Na2MgGeS4 (I-42m) by TASK → orientationally averaged effective hole mass (harmonic average) 1.048 m0
Rb$_2$InGaAs$_2$O (Cm, #8), at 2 GPa by DFT-r2SCAN (remark: doubtful) → orientationally averaged effective hole mass (harmonic average) 0.428 m0
C2N2Te3 (Pnma), at 1 GPa by rVV10 → orientationally averaged effective hole mass (harmonic average) 0.639 m0
InSiO$_3$ (P-31m, #162), on the lattice of InGeO3 by DFT-r2SCAN → orientationally averaged effective hole mass (harmonic average) 1.056 m0, G$_{VRH}$ 55.69 GPa, VRH Young's modulus 138.4 GPa, C$_{11}$ 204.1 GPa, C$_{12}$ 67.73 GPa
Sc$_3$GaAl$_3$N$_7$ (R3m, #160), +2% uniaxial strain along [1-100], other dimensions held by DFT-PBEsol → orientationally averaged effective hole mass (harmonic average) 0.601 m0, strain energy per atom 5.313 meV per atom, tension-positive uniaxial stress 8.883 GPa
antifluorite magnesium methanide, -2.25% biaxial strain in the (001) plane by PBEsol+D3(BJ) → orientationally averaged effective hole mass (harmonic average) 0.703 m0, strain energy per atom 13.25 meV per atom, mean biaxial stress (tension positive) -7.539 GPa
ScGeBiTe$_4$, ultrathin sheet, +1% biaxial strain in its plane by DFT-PBEsol → orientationally averaged effective hole mass (harmonic average) 0.467 m0, strain energy per atom 1.316 meV per atom, mean in-plane stress (σ$_{xx}$ + σ$_{yy}$)/2 (negative in compression) 1.032 N/m
InNiF$_3$ (Pm-3m, #221) by mBJ → orientationally averaged effective hole mass (harmonic average) 1.560 m0, highest spin magnetic moment among all atomic sites 1.840 μ_B
SnGeSi2O8 (P3) by DFT-r2SCAN → orientationally averaged effective hole mass (harmonic average) 2.545 m0
Cs$_3$Rb$_2$CuSbAs (R3m, #160) by PBEsol+D3(BJ) → orientationally averaged effective hole mass (harmonic average) 1.043 m0
Ga$_2$B$_2$P$_3$Sb (R3m, #160), +1.5% biaxial strain in the (0001) plane by DFT-PBEsol → orientationally averaged effective hole mass (harmonic average) 0.223 m0, strain energy per atom 5.361 meV per atom, mean biaxial stress (tension positive) 3.253 GPa
ordered MgCu$_2$Si$_{0.5}$Ge$_{0.5}$S$_3$Se (Cm, #8), at 15 GPa by DFT-PBEsol → orientationally averaged effective hole mass (harmonic average) 0.530 m0
C22H24Se4 (P-1) by r2SCAN+rVV10 → orientationally averaged effective hole mass (harmonic average) 1.870 m0
C$_4$H$_5$BrClN$_3$ (P-1, #2), at 1.5 GPa by HLE17 (remark: doubtful) → orientationally averaged effective hole mass (harmonic average) 1.814 m0
CH$_7$Ga$_3$O (P-1, #2) by DFT (LDA) (remark: doubtful) → orientationally averaged effective hole mass (harmonic average) 0.773 m0
C$_{10}$H$_6$S$_2$ (P-1, #2), at 0.5 GPa by r2SCAN+D3(BJ) (remark: doubtful) → orientationally averaged effective hole mass (harmonic average) 2.850 m0
B$_7$NP$_6$ (I-4m2, #119), +3% biaxial strain in the (001) plane by mBJ → orientationally averaged effective hole mass (harmonic average) 0.376 m0
ZrSeHBr (R3m) by r2SCAN+D3(BJ) → orientationally averaged effective hole mass (harmonic average) 0.775 m0, G$_{VRH}$ 26.06 GPa, VRH Young's modulus 65.02 GPa, C$_{11}$ 156.9 GPa, C$_{12}$ 42.50 GPa
orthorhombic lead(II) zirconate, +3% biaxial strain in the (001) plane by r2SCAN+rVV10 → orientationally averaged effective hole mass (harmonic average) 0.706 m0
Cu$_2$ZnSiS$_2$Se$_2$ (Fmm2, #42), at 4 GPa by DFT-r2SCAN → orientationally averaged effective hole mass (harmonic average) 0.471 m0
BiS2 (C2/m), +1.6% uniaxial strain along [001] by r2SCAN+D3(BJ) → orientationally averaged effective hole mass (harmonic average) 0.323 m0, strain energy per atom 0.696 meV per atom, tension-positive uniaxial stress 0.637 GPa
Li2HgGeS2Se2 (Fmm2), -2% biaxial strain in the (001) plane by DFT-r2SCAN (remark: doubtful) → orientationally averaged effective hole mass (harmonic average) 1.007 m0
Ge3Si3N8 (C2), on the lattice of Sn3Si3N8 by TASK (remark: doubtful) → orientationally averaged effective hole mass (harmonic average) 1.467 m0
MgPbZn$_2$Te$_4$ (Amm2, #38) by LAK → orientationally averaged effective hole mass (harmonic average) 0.491 m0